Calculated properties

Within DFT (PBEsol), Na2CaSnCl6 in R3 is found to have a lowest zone-center optical phonon frequency (negative if imaginary) of 68.50 cm⁻¹, an average ε∞ of 3.251, a polarization-averaged long-wavelength refractive index of 1.803 and an optical birefringence (extraordinary minus ordinary) of -0.003.
orthorhombic AgTlTe in Pnma, no. 62 (+1.6% biaxial strain in the (001) plane) was studied in DFT (PBEsol), where its lowest zone-center optical phonon frequency (negative if imaginary) equals 22.53 cm⁻¹.
Within HSE06 hybrid DFT, PdAgO2 in Pmmm (+2% biaxial strain in the (001) plane) is found to have a lowest zone-center optical phonon frequency (negative if imaginary) of 124.3 cm⁻¹.
K3AgCl4 in Cmmm was studied in optB88-vdW, where its lowest zone-center optical phonon frequency (negative if imaginary) equals 45.55 cm⁻¹.
W2SeS2Te in Cm (+1% uniaxial strain along [001], other dimensions held) was studied in rVV10, where its lowest zone-center optical phonon frequency (negative if imaginary) equals 19.40 cm⁻¹.
Within r2SCAN meta-GGA, tetragonal BeZn4S5 in I-4m2, no. 119 (-1.2% biaxial strain in the (001) plane) is found to have a lowest zone-center optical phonon frequency (negative if imaginary) of 72.15 cm⁻¹, an average ε∞ of 5.353, a polarization-averaged long-wavelength refractive index of 2.314 and an optical birefringence (extraordinary minus ordinary) of 0.034.
monoclinic NbF2Cl2 in P2/c, no. 13 (at 4.5 GPa) was studied in r2SCAN+D3(BJ), where its lowest zone-center optical phonon frequency (negative if imaginary) equals 68.31 cm⁻¹.
orthorhombic Ir5Tl in Cmmm, no. 65 was studied in PET-OMat-S (machine-learned potential), where its lowest zone-center optical phonon frequency (negative if imaginary) equals 55.84 cm⁻¹.
hexagonal ZrHfN2 in P-6m2, no. 187 was studied in DFT-LDA, where its lowest zone-center optical phonon frequency (negative if imaginary) equals 163.4 cm⁻¹.
rhombohedral BaMgCu2 in R-3m, no. 166 (on the lattice of BaMgAu2) was studied in MACE-MPA-0 (machine-learned potential), where its lowest zone-center optical phonon frequency (negative if imaginary) equals 50.82 cm⁻¹.
Within r2SCAN meta-GGA, tetragonal Mg3BN3 in P4/mmm, no. 123 (at 8 GPa) is found to have a lowest zone-center optical phonon frequency (negative if imaginary) of 150.4 cm⁻¹, an orientation-averaged phonon thermal conductivity at room temperature of 27.28 W/mK, a lattice thermal conductivity perpendicular to the c axis at room temperature of 31.88 W/mK, a lattice contribution to the c-axis thermal conductivity at room temperature of 18.09 W/mK and an average κL at room temperature (isotopically pure) of 28.53 W/mK.
Within HSE06 hybrid DFT, cubic Ni2AgZn in Fm-3m, no. 225 (at 16 GPa) is found to have a lowest zone-center optical phonon frequency (negative if imaginary) of 199.7 cm⁻¹.
HfZr3O8 in Pmm2 was studied in r2SCAN meta-GGA, where its lowest zone-center optical phonon frequency (negative if imaginary) equals 20.04 cm⁻¹, its average ε∞ equals 2.991 and its polarization-averaged long-wavelength refractive index equals 1.729.
Within PET-MAD-S 1.6 (machine-learned potential), Zn2SSe in P-4m2 is found to have a lowest zone-center optical phonon frequency (negative if imaginary) of 65.83 cm⁻¹.
Within HSE06 hybrid DFT, hexagonal YSi2 in P6/mmm, no. 191 is found to have a lowest zone-center optical phonon frequency (negative if imaginary) of 132.9 cm⁻¹.
Within HSE12s, tetragonal LaNiRuSn2 in I-4m2, no. 119 is found to have a lowest zone-center optical phonon frequency (negative if imaginary) of 84.94 cm⁻¹.